formula, system, theory, remark, result
Ir(cyclo[CH2CHCHCHCHCH])(MeCp)* → Ir(MeCp)* + cyclo[CH2CHCHCHCHCH]* on Ir(100), -, rev-vdW-DF2, "this method missed its lab check; a bond is so stretched that an adsorbate may be little more than its pieces; an adsorbate's ring lies on the surface, and has nearly left its metal; the barrier may be too low, as DFT didn't follow the whole path", activation barrier relative to the adsorbed reactant 0.41 eV
bond-breaking step N2H4* → NH2NH* + hydrogen adatom on ruthenium (0001) with a preadsorbed CH3 density of 5.9 nm⁻², periodic surface cell of 1.02 square nanometres, rev-vdW-DF2, this method missed its lab check on clean surfaces' barriers, activation barrier relative to the adsorbed reactant 0.79 eV; activation energy of the reverse reaction from the separately adsorbed products 1.37 eV; ΔE_TS relative to the clean surface (gas-phase reference for both) 0.40 eV
bond-breaking step CH3CH(CH3)OH* → CH3C(CH3)OH* + hydrogen adatom on molybdenum (110) with a preadsorbed CH2CHCH2 density of 2.7 nm⁻², periodic surface cell of 1.12 square nanometres, RPBE//rev-vdW-DF2, "the reactant is unbound in this method, so this means little", activation barrier relative to the adsorbed reactant 1.50 eV
"CO release from adsorbed Rh(acac)(CO)2, leaving Rh(acac)(CO)* and CO*, over Rh(111) at a precoverage of 5.1 C2H5 per nm²", "1.57 nm² cell, acac: acetylacetonate", optB88-vdW//rev-vdW-DF2, the same calculation in rev-vdW-DF2 missed its lab check on clean surfaces' barriers, activation barrier relative to the adsorbed reactant 0.27 eV; E_TS relative to the gas-phase reactant -1.39 eV; ΔE_TS relative to the clean surface (gas-phase reference for both) 1.64 eV